{"compound": "melt-quenched amorphous Ta2O5", "system": "Zn interstitial", "method": "DFT-HSE06", "remark": "this method missed its lab check; a learned potential made the glass", "standard deviation of the site distribution of vertical levels for the 0 to +1 transition, referenced to the valence band top [eV]": 0.49}
{"compound": "melt-quenched amorphous ZnSnO3", "system": "vacant Sn site", "method": "DFT-HSE06", "remark": "this method missed its lab check; a learned potential made the glass; often inside a band", "standard deviation of the site distribution of vertical levels for the -3 to -4 transition, referenced to the valence band top [eV]": 0.51}